Computed values

crystal	system	method	lattice contribution to the thermal conductivity [W/(m K)]	isotopically pure lattice thermal conductivity [W/(m K)]	κL at 100 nm grain size [W/(m K)]	lattice component of thermal diffusivity [mm²/s]	volumetric heat capacity at constant volume [MJ/(m³ K)]	anharmonic phonon line width in % of frequency (heat-capacity-weighted average)
matlockite-type terbium oxychloride	at 300 K	r²SCAN	5.6	5.7	4.6	2.7	2.10	2.2